First-principles data

compound & symmetry & system & functional & result \\
\hline
Ta6Ni7Sn7 & R3 & (21-31) surface, no spin & r2SCAN & surface energy 1.89 J/m² \\
anti-K2NiF4-type Ba$_{4}$Sb$_{2}$O & - & - & AFQMC on cohesion (with the RPA's size correction) & cohesive energy by AFQMC 4.00 eV per atom; share of the cohesive energy that comes from correlation 40 % \\
NiGaAl & F-43m & - & r2SCAN & magnetic moment 0.00 μB per atom \\
HgCoF$_{6}$ & Fm$\bar{3}$m, no. 225 & - & HSE06 & computed least direct gap 2.13 eV; density 4.44 g/cm³; energy above competing phases 55 meV/atom \\
TiCO3 & R-3c & - & r2SCAN+U+rVV10 & formation energy -2.04 eV per atom \\
Co$_{3}$Al & P4/mmm, no. 123 & - & r2SCAN & largest atomic moment 2.17 μB; magnetisation 1.27 T; size of the spin polarisation at Fermi level 59 %; lead of parallel spins over the best other order 32 meV per magnetic atom \\
SmAgUO$_{5}$ & Pbca, no. 61 & - & r2SCAN & formation energy -2.88 eV per atom \\
SrVO$_{3}$ & R$\bar{3}$m, no. 166 & - & r2SCAN & density 5.30 g/cm³; energy above competing phases 32 meV/atom; cohesive energy 6.00 eV/atom; states at Fermi level 0.25 per eV per atom \\